First-principles data

| crystal | symmetry | system | method | result |
|---|---|---|---|---|
| orthorhombic CsCaI₂Br | #47 | ε_biax = +1% in the (001) plane | DFT-PBEsol | energy relative to the unstrained structure 0.880 meV atom⁻¹; mean in-plane stress σ_∥ (positive = tensile) 0.365 GPa |
| w-boron nitride | - | uniaxial [0001] strain of +1.5% | MACE-MPA-0+D3(BJ) (machine-learned potential) | energy relative to the unstrained structure 3.899 meV atom⁻¹; uniaxial stress (+ tensile, − compressive) 14.09 GPa |
| tetragonal Pb₂ZrTiO₆ (PZT 50/50) | #99 | -4.5% biaxial strain in (001), no Poisson relaxation | PET-OMat-S (machine-learned potential) | energy relative to the unstrained structure 58.31 meV atom⁻¹; mean in-plane stress σ_∥ (positive = tensile) -16.12 GPa |
| Re3B | Cmcm | +2% uniaxial strain along [010] | PET-OMat-S (machine-learned potential) | energy relative to the unstrained structure 4.602 meV atom⁻¹; uniaxial stress (+ tensile, − compressive) 5.922 GPa |